Computed values

Compound & Case & Theory & Remark & Adsorption energy, negative when adsorption is favourable [eV] \\
\hline
CH$_{4}$ adsorbed on hydroxylated α-cristobalite SiO$_{2}$(101) with 4.9 single Si–OH groups per nm² & non-dissociative adsorption, θ = 0.61 nm⁻² & CCSD(T)-corrected RPA+rSE//r2SCAN+rVV10 & this method missed its lab check & -0.14 \\